| Compound | Space group | Theory | Remark | Result |
|---|---|---|---|---|
| YbZr₄S₈ | No. 166 | DFT (r2SCAN) | - | L* value 54; a* (CIELAB colour) -5; b* coordinate in CIELAB colour space -18; metric chroma C*ab 18 |
| HfZnAl | No. 74 | DFT (r2SCAN) | - | hafnium electric field gradient (Vzz) 2.73 ×10²¹ V/m²; EFG asymmetry parameter η at the Hf site 0.62; size of the Hf NMR quadrupolar coupling CQ 222 MHz; max. NQR freq. (Hf) 45.7 MHz; zinc electric field gradient (Vzz) 2.55 ×10²¹ V/m²; EFG asymmetry parameter η at the Zn site 0.09 |
| CaYPt₂In₄ | No. 38 | DFT (r2SCAN) | metallic, and in good metals electrons carry most of the heat | K/μ 2.36; longitudinal sound velocity 3.89 km s⁻¹; sound velocity vT (shear mode) 2.03 km s⁻¹; average sound speed v_avg 2.27 km s⁻¹; θD 240 K; minimum lattice thermal conductivity 0.56 W/(m·K) |
| Mg₅Ag₂In₄ | No. 55 | DFT (r2SCAN) | - | heat of formation -0.1 eV atom⁻¹ |
| LaAgGa | Pmma | DFT (r2SCAN) | - | Im ε_inter at ħω = 0.5 eV 47; Im ε_inter at ħω = 0.75 eV 33; Im ε_inter at ħω = 1 eV 23; Im ε_inter at ħω = 1.25 eV 22; Im ε_inter at ħω = 1.5 eV 19; Im ε_inter at ħω = 2 eV 15 |
| ScRh3Ga2 | Cmmm | DFT (r2SCAN) | - | Im ε_inter at ħω = 0.5 eV 24; Im ε_inter at ħω = 0.75 eV 33; Im ε_inter at ħω = 1 eV 28; Im ε_inter at ħω = 1.25 eV 22; Im ε_inter at ħω = 1.5 eV 22; Im ε_inter at ħω = 2 eV 17 |
| LiTlPuCl₅ | No. 15 | hybrid DFT (HSE06) | - | theoretical Eg (direct) 3.53 eV |
| Ir₂ZnIn | No. 123 | DFT (r2SCAN) | - | Im ε_inter at ħω = 3 eV 12; Im ε_inter at ħω = 5 eV 5.2 |
| YRh2Al10 | Cmcm | DFT (r2SCAN) | - | C_abs/V of a small sphere in water (400–700 nm) 11 μm²/μm³; C_abs/V of a small sphere in water (700–1350 nm) 3.6 μm²/μm³ |
| K₂Ba₃Cu₂Sb₂S₁₀ | No. 12 | r2SCAN+rVV10 | - | elastic tensor component C11 56.3 GPa; elastic tensor component C12 23.9 GPa; elastic tensor component C13 23.8 GPa; elastic tensor component C22 54.8 GPa; elastic tensor component C23 26.5 GPa; elastic tensor component C33 62.6 GPa |
| Sr₄Cu₂WMoO₁₂ | No. 83 | hybrid DFT (HSE06) | - | largest unsigned sphere-projected magnetic moment among copper sites 0.77 μB |
| ScAu₄In | No. 65 | DFT (r2SCAN) | - | absorptive part ε2 of the interband dielectric function averaged from 800 to 2500 nm 28 |
| Li2Zr(PO4)2 | P-3 | DFT (r2SCAN) | - | r²SCAN energy gap without spin-orbit interaction 4.44 eV |
| AcIBr₂ | No. 63 | r2SCAN+rVV10 shifted to the HSE06 gap | - | refractive index n (λ → ∞) 2.10; clamped-ion dielectric permittivity ε(∞) 4.42; refractive index n (λ = 589 nm) 2.17; long-wavelength Δn 0.060; birefringence at 589 nm 0.068; Abbe value 25 |
| C₄₀H₂₆Br₂ | No. 5 | r2SCAN+rVV10 | - | distance to the convex hull 168 meV/atom; cohesion energy 5.43 eV atom⁻¹; crystallographic density Dx 1.55 g/cm3 |
| LaZn3In | Cmme | DFT (r2SCAN) | metallic, and in good metals electrons carry most of the heat | K/μ 1.78; longitudinal sound velocity 4.23 km s⁻¹; sound velocity vT (shear mode) 2.40 km s⁻¹; average sound speed v_avg 2.67 km s⁻¹; θD 288 K; minimum lattice thermal conductivity 0.66 W/(m·K) |